DFT results

## gas-phase reaction Ge(vinyl)4 → Ge(vinyl)3 + vinyl
PBE0-D3(BJ) results
interatomic distance from germanium to the carbon atom of the leaving ligand in the reactant: 1.940 Å
Wiberg-Mayer bond order to the leaving group (total): 0.88
relaxed stretching force constant of the bond being broken: 264 N/m
Bader charge of the leaving ligand in the reactant: -0.41 e
vertical bond dissociation energy, electronic energy only: 378 kJ mol⁻¹

## single F adatom on a freestanding 1T-HfS₂ monolayer
r2SCAN+rVV10 with spin–orbit coupling results
remark: depends on the cell's size; the same atoms are lower as another defect; one charge is never the lowest in HSE06 (negative U); such values missed their lab check
ε(+/0) − Ev: -0.28 eV
Ec − ε(+/0): 1.84 eV
ε(+1/0) vs. vacuum: -6.92 eV

## (101) surface of α-cristobalite SiO₂ with a single-silanol density of 4.9 nm⁻², C atom (in a molecule with no bond to the surface; bonded to H, C and N; one of 2 alike) of intact adsorbed imidazole, coverage 0.61 per nm²
r2SCAN+rVV10 results
bond distance R(C–H): 1.08 Å
carbon–carbon bond length: 1.37 Å
bond distance R(C–N): 1.38 Å
height h above the top non-H atom of the adsorbate-free slab: 1.7 Å

## Re (P63/mmc), Co on Re's site
r²SCAN results
remark: not checked against measurements
impurity formation energy of Co with μ_Co = E_bulk(Co): 0.30 eV

## the gas-phase dissociation PH(NMe2) → P(NMe2) + H
CCSD(T)//ωB97X-D3(BJ) results
remark: not checked against measurements; spin-contaminated
D_0: 3.12 eV

## reaction Rh(acac)(cod)* → Rh(cyclo[CH2CH2CHCHCH2CHCHCH])(acac)* + H* on Rh(211), acac: acetylacetonate, cod: 1,5-cyclooctadiene
RPBE//rev-vdW-DF2 results
remark: this method puts whole depositions too far uphill
reaction energy relative to isolated adsorbed species, without coadsorbate interactions: -1.10 eV

## gas-phase dissociative ionization e⁻ + SiMe2(NHMe) → SiMe2⁺ + NHMe + 2 e⁻
ωB97M-V//ωB97X-D3(BJ) results
remark: not checked against measurements
thermochemical threshold Eth(0 K): 10.77 eV

## the gas-phase dissociation CuH(vtms) → Cu(vtms) + H, vtms: vinyltrimethylsilane
ωB97M-V//ωB97X-D3(BJ) results
remark: not checked against measurements
D_0: 3.57 eV